Q: What does r2SCAN + T-matrix and Boltzmann transport give for Au on C's site in 3C-SiC (F-43m) (charge +3, no free-carrier scattering, 1e20 defects/cm³) (remark: this method missed its lab check on dopants that give free carriers)?
A: The average phonon-defect scattering rate at 2 THz due to the mass difference only is 4.8 ns⁻¹, the average phonon-defect scattering rate at 3 THz due to the mass difference only is 68 ns⁻¹, the average phonon-defect scattering rate at 4 THz due to the mass difference only is 880 ns⁻¹, the average phonon-defect scattering rate at 6 THz due to the mass difference only is 130 ns⁻¹, the average phonon-defect scattering rate at 8 THz due to the mass difference only is 65 ns⁻¹ and the average phonon-defect scattering rate at 12 THz due to the mass difference only is 79 ns⁻¹.